Computed values

## RbKHg2F6 (space group P4/mmm)
SevenNet-l3i5 (machine-learned potential) results
E_form: -2.01 eV per atom